DFT results

amorphous Si3N4 with 4.3 NH2 and 4.3 NH per nm², methoxo(methyl)bis(methylcyclopentadienyl)hafnium adsorbed on a full inhibitor layer of acetylacetone (enol) (bound by Hacac + NH2* → C5H7O2* + NH3; 3.4 per nm²), 1.16 nm² cell, gas at 10 Pa by transition-state theory on rev-vdW-DF2//r²SCAN+rVV10 (remark: not checked against measurements; one patch of a glass that a learned potential made; the slab has a lower form; with estimated vibrations) -> lg θ_eq for molecular adsorption at 250 °C, with no reactions considered -8.8